Computed values

At the RPBE//rev-vdW-DF2 level, the reaction Ru(acac)2(CO)2* → Ru(CH3C(O)CHC(CH2)O)(acac)(CO)2* + H* on Ru(10-15) precovered with 1.2 acac per nm² (1.69 nm² cell, acac: acetylacetonate) (remark: it binds differently on the clean surface) shows a ΔΔE_TS (covered − clean, each vs. gas phase) of 1.28 eV.

According to rev-vdW-DF2, the reaction Rh(C2H4)2(acac)* → Rh(CH3C(O)CHC(CH2)O)(C2H4)2* + H* on Rh(111) precovered with 6.4 CH3 per nm² (1.57 nm² cell, acac: acetylacetonate) (remark: this method missed its lab check on clean surfaces' barriers; the barrier may be too high, as the path starts above the reactants' lowest state; it binds differently on the clean surface) has a ΔΔE_TS (covered − clean, each vs. gas phase) of 2.13 eV.

At the rev-vdW-DF2 level, the reaction Mo((CH3)3CN)2(N(CH3)2)2* → Mo(CH3C(CH2)(CH3)N)((CH3)3CN)(N(CH3)2)2* + H* on Mo(321) precovered with 9.0 NH per nm² (1.67 nm² cell) (remark: this method missed its lab check on clean surfaces' barriers; the barrier may be far too high, as the path may not begin at the reactant's lowest pose; the search may have missed a lower arrangement of the layer; the clean surface was searched harder than the layer; it binds differently on the clean surface) shows a ΔΔE_TS (covered − clean, each vs. gas phase) of 4.23 eV.

At the r²SCAN+rVV10//rev-vdW-DF2 level, the reaction Ir(hfac)(CO)2* → Ir(hfac)(CO)* + CO* on Ir(211) precovered with 2.2 B per nm² (1.82 nm² cell, hfac: hexafluoroacetylacetonate) (remark: the same calculation in rev-vdW-DF2 missed its lab check on clean surfaces' barriers; it binds differently on the clean surface) shows a ΔΔE_TS (covered − clean, each vs. gas phase) of 1.24 eV.